Calculated properties

We ran r²SCAN on Ni$_{3}$Cu$_{2}$Zn$_{3}$ (Immm) and found that its mass per unit volume is 8.97 g/cc.